crystal & symmetry & system & functional & remark & result \\
\hline
Ga2O6Sr3 & #139 & Li substitutional on Sr (Li_Sr), site 4e at 0 0 0.18 & r2SCAN with HSE06 band edges & further charges may be stable & ZPL energy for electron capture by the 0 charge state 2.18 eV; relaxation energy for electron capture in charge state 0 0.88 eV; mean phonon energy Eph for capture of an electron by the 0 charge state 52 meV; Huang–Rhys factor (lower bound) for electron capture in the 0 charge state 17.0; configuration-coordinate crossing-point barrier for electron capture by the 0 charge state 0.47 eV; free-to-bound emission peak (radiative electron capture, initial q = 0) 1.29 eV \\
GaS & #166 & vacant Ga site (Va_Ga) & r2SCAN+rVV10 with HSE06 band edges & further charges may be stable & ε(0/−) − Ev 0.10 eV; Ec − ε(0/−) 2.32 eV; ε(−/3−) − Ev 2.06 eV; Ec − ε(−/3−) 0.35 eV \\
Ba4Mn3O12Sc(01-12) slab & #166 & terminated by BaO over Ba & DFT-r2SCAN & - & outward relaxation of surface Ba atoms relative to the slab center -0.20 Å; outward relaxation of surface O atoms relative to the slab center -0.17 Å \\
UH12C8O6 & P-1 & (001) surface, ending in half a plane of U over O, from the bulk band edges & r2SCAN+rVV10 & - & E_vac − E_CBM 3.0 eV \\
MgO5V2 & #63 & - & r2SCAN+U & - & V–O nearest-neighbor distance 1.62 Å; Mg–O nearest-neighbor distance 2.03 Å \\
Ba6Sc2Al4O15 & P2/c & self-trapped electron & DFT-r2SCAN & the carrier may be free & trapping energy E_trap 0.38 eV; energy level below the conduction band minimum 1.62 eV; distortion energy E_dist 1.24 eV \\
LiNbO3-type MgO3Ti & #161 & Mg antisite on the Ti site (Mg_Ti) & r2SCAN with HSE06 band edges & - & ε(−/2−) − Ev 1.48 eV; Ec − ε(−/2−) 3.63 eV \\
cubic InP & #216 & vacant P site (Va_P) & r2SCAN+rVV10 with HSE06 band edges & further charges may be stable & ZPL for capture of a valence-band hole (initial charge state -1) 0.87 eV; relaxation energy E_rel (hole capture, initial charge -1) 0.39 eV; mean phonon energy Eph for capture of a hole by the -1 charge state 14 meV; lower bound on the Huang–Rhys factor S for hole capture in charge state -1 28.5; ΔEb (classical, nonradiative hole capture, q = -1) 0.15 eV; Eem (radiative h⁺ capture, initial charge -1) 0.48 eV \\
BaS3 & #113 & self-localized hole & r2SCAN+rVV10 & - & trapping energy E_trap 0.08 eV; trap level above the valence band edge 0.47 eV; distortion energy E_dist 0.39 eV \\
AgCdCuSe4Si & #82 & Al substitutional on Si (Al_Si), in the growth that favours it most & r2SCAN with HSE06 band edges & - & formation energy at the VBM for charge state 0 0.93 eV; formation energy at the VBM for charge state -1 1.05 eV \\
Ge3OY5(11-22) slab & #193 & terminated by Y2Ge over 2 Ge & DFT-r2SCAN & - & surface energy γ 1.1 J/m² \\
2H-S2W & - & H interstitial (H_i), in the growth that favours it most & r2SCAN+rVV10 with HSE06 band edges & - & formation energy at the VBM for charge state +1 1.57 eV; formation energy at the VBM for charge state 0 2.55 eV; formation energy at the VBM for charge state -1 3.72 eV \\
Hg2Te3Zn & #9 & N substitutional on Te (N_Te), site 4a at 0.12 0.43 0.36 & DFT-HSE06 & - & ε(0/−) − Ev 0.01 eV; Ec − ε(0/−) 0.65 eV \\
Cu4CdZnSn2S8 & P-42m & (001) surface, ending in half a plane of Cu over 2 S and ZnSn, from the bulk band edges & DFT-HSE06 & - & E_vac − E_CBM 4.4 eV \\
zircon-type CaCrO4 & - & H interstitial (H_i) & DFT-HSE06 & - & ε(+/0) − Ev 2.17 eV; Ec − ε(+/0) 1.52 eV \\
BaCu2GeS4 & P3121 & Co on Cu's site, in the growth that favours it most & r2SCAN with HSE06 band edges & further charges may be stable & formation energy at the VBM for charge state +1 -0.36 eV; formation energy at the VBM for charge state 0 0.58 eV; formation energy at the VBM for charge state -1 2.87 eV; formation energy at the VBM for charge state -2 5.79 eV \\
cubic diamond (C) & - & H interstitial complexed with a substitutional Sn atom (H_i–Sn_C) & DFT-HSE06 & shallow levels aren't counted & max. stable charge state 1 e; lowest stable net charge -1 e \\
Br6Cu2Zr & #148 & - & r2SCAN+rVV10 & - & energy cost of exfoliation per unit area (ΔE_exf) 16.0 meV/Å²; E_exfoliation 69 meV/atom; single-layer ionization energy (IE) 5.88 eV; electron affinity of an isolated layer 4.41 eV \\
Sr2GeSe4 & Ama2 & Li on Sr's site, site 4b at 0.25 0.19 0.45, in the growth that favours it most & r2SCAN+rVV10 with HSE06 band edges & further charges may be stable & formation energy at the VBM for charge state +1 1.14 eV; formation energy at the VBM for charge state 0 0.96 eV; formation energy at the VBM for charge state -1 1.59 eV \\
3R β-CCuNS & #160 & O substitutional on N (O_N) & DFT-HSE06 & - & ε(+/0) − Ev 0.72 eV; Ec − ε(+/0) 2.70 eV; ε(0/−) − Ev 1.58 eV; Ec − ε(0/−) 1.84 eV \\
BaIn2Se4 & #70 & vacant Ba site (Va_Ba), site 8b at 0.12 0.12 0.62, in the growth that favours it most & r2SCAN+rVV10 with HSE06 band edges & - & formation energy at the VBM for charge state +4 1.55 eV; formation energy at the VBM for charge state +2 0.85 eV; formation energy at the VBM for charge state +1 2.21 eV; formation energy at the VBM for charge state 0 2.18 eV; formation energy at the VBM for charge state -1 2.93 eV; formation energy at the VBM for charge state -2 3.88 eV \\
LiO2Yb(101) slab & #141 & terminated by Li2O2 over Yb2O & DFT-r2SCAN & - & outward relaxation of surface O atoms relative to the slab center -0.10 Å; outward relaxation of surface Li atoms relative to the slab center -0.32 Å \\
monoclinic GaTe & C2/m & F on Te's site, site 4i at 0.04 0 0.33 & r2SCAN+rVV10 with HSE06 band edges & - & ZPL energy for electron capture by the +1 charge state 0.91 eV; relaxation energy for electron capture in charge state +1 0.46 eV; mean phonon energy Eph for capture of an electron by the +1 charge state 11 meV; Huang–Rhys factor (lower bound) for electron capture in the +1 charge state 43.2; configuration-coordinate crossing-point barrier for electron capture by the +1 charge state 0.11 eV; free-to-bound emission peak (radiative electron capture, initial q = +1) 0.45 eV \\
Ba5O15Ta4 & #164 & K substitutional on Ba (K_Ba), site 1a at 0 0 0, in the growth that favours it most & r2SCAN with HSE06 band edges & further charges may be stable & formation energy at the VBM for charge state +1 2.31 eV; formation energy at the VBM for charge state 0 1.40 eV; formation energy at the VBM for charge state -1 2.24 eV \\